Computed values

## Cu2 Ga1 Ho1 O7 Sr2 (Ima2, orthorhombic)
r2SCAN+U results
nearest neighbours (Ga–O): 1.83 Å
nearest neighbours (Cu–O): 1.92 Å
nearest neighbours (Ho–O): 2.32 Å
nearest neighbours (Sr–O): 2.46 Å

## In1 Se6 Sn3 (P2$_1$/m, monoclinic)
r2SCAN+rVV10 results
nearest neighbours (Sn–Se): 2.53 Å
nearest neighbours (In–Se): 2.83 Å

## Au8 In2 Si1 (Cm, monoclinic)
r2SCAN meta-GGA results
nearest neighbours (Au–Si): 2.39 Å
nearest neighbours (Au–In): 2.80 Å

## MgSeO4 (Cmcm)
r2SCAN meta-GGA results
nearest neighbours (Se–O): 1.62 Å
nearest neighbours (Mg–O): 2.02 Å